* Zn3S2Se in P3m1, -1% biaxial strain in the (0001) plane: DFT-PBEsol volume 20 Å3/atom
* CdGePSb in R3m, lattice fixed to that of CdGePAs: DFT-PBEsol average nearest-neighbor distance 2.442 angstrom, Sb-site bond length averaged over the 4 nearest neighbours 2.620 angstrom